Calculated properties

CaYAgAu (F-43m, no. 216), 197Au Mössbauer parameters
functional: r2SCAN
Mössbauer quadrupole splitting of gold: 0.00 mm/s